formula, case, method, mean Co–O(hydroxo) distance [Å], average Co–OH₂ bond length [Å], mean H-bond count with outer waters (solute as donor), "average hydrogen-bond number ⟨NHB⟩ (donor: outer waters, acceptor: solute)"
[Co(OH)3(H2O)3] species in an aqueous medium, "six-coordinate octahedral, total spin 0", B3LYP-D4/C-PCM with 12 explicit outer waters, 1.884, 1.981, 6.5, 6